First-principles data

| Compound | Space group | Case | Functional | Result |
|---|---|---|---|---|
| Hf4CoPd | P4/mmm | - | DFT-r2SCAN | softest optical mode frequency at q = 0 (negative if unstable) 53.98 cm-1 |
| Sc2Zn | Cmcm | - | PET-OMat-S (machine-learned potential) | softest optical mode frequency at q = 0 (negative if unstable) 52.47 cm-1 |
| PbSi$_{4}$C | Imm2 | uniaxial [010] strain of -1.2% | PET-OMat-S (machine-learned potential) | softest optical mode frequency at q = 0 (negative if unstable) 78.22 cm-1 |
| InAl$_{3}$Sb$_{2}$P$_{2}$ | P3m1 | - | DFT (LDA) | softest optical mode frequency at q = 0 (negative if unstable) 38.77 cm-1 |
| Ca$_{2}$HfZrP$_{4}$ | P2/m | at the lattice parameters of Sr$_{2}$HfZrP$_{4}$ | MACE-MPA-0 (machine-learned potential) | softest optical mode frequency at q = 0 (negative if unstable) 78.63 cm-1 |
| MgScPdCu | F-43m | - | DFT-HSE06 | softest optical mode frequency at q = 0 (negative if unstable) 89.94 cm-1 |
| Co$_{2}$Ni$_{3}$Ag | P4/mmm | (001)-plane biaxial strain: -1.5% | SevenNet-0 (machine-learned potential) | softest optical mode frequency at q = 0 (negative if unstable) 62.47 cm-1 |
| ZrW5N6 | P-3m1 | - | PET-OMAD-S (machine-learned potential) | softest optical mode frequency at q = 0 (negative if unstable) -173.8 cm-1 |
| RhCu$_{2}$In | P4/mmm | uniaxial [001] strain of -1.2% | DFT-HSE06 | softest optical mode frequency at q = 0 (negative if unstable) 125.4 cm-1 |
| Ni2Co3Pd | P-6m2 | - | DFT-PBEsol | softest optical mode frequency at q = 0 (negative if unstable) 72.17 cm-1 |
| ZrTiNi$_{2}$Ge$_{4}$ | P4mm | under 15 GPa | MACE-MPA-0 (machine-learned potential) | softest optical mode frequency at q = 0 (negative if unstable) 103.0 cm-1 |
| TaRu$_{2}$RhAl$_{2}$ | P4mm | - | DFT-PBEsol | softest optical mode frequency at q = 0 (negative if unstable) 98.96 cm-1; phonon-limited basal-plane resistivity at 300 K 29.85 μΩ·cm; phonon resistivity ρ$_{ph}$ parallel to c at T = 300 K 62.17 μΩ·cm; EPC constant λ 0.636; electronic MFP λ$_{e}$ (T = 300 K) 10.75 nm |
| AgGaSiSe$_{4}$ | I$\bar{4}$ | - | PET-OMAD-S (machine-learned potential) | softest optical mode frequency at q = 0 (negative if unstable) 48.51 cm-1 |
| Ba$_{2}$SrGa$_{2}$O$_{6}$ | C2/m | - | DFT-r2SCAN | softest optical mode frequency at q = 0 (negative if unstable) -42.12 cm-1 |
| B$_{4}$P$_{2}$AsSb | Pmm2 | - | DFT-r2SCAN | softest optical mode frequency at q = 0 (negative if unstable) 141.9 cm-1; lattice thermal conductivity at 300 K, averaged over x, y and z 182.1 W m⁻¹ K⁻¹; average κ$_{L}$ at 300 K (isotopically pure) 218.4 W m⁻¹ K⁻¹ |
| AsSeCl | P3m1 | (0001)-plane biaxial strain: +3% | vdW-DF-C09 | softest optical mode frequency at q = 0 (negative if unstable) 105.0 cm-1 |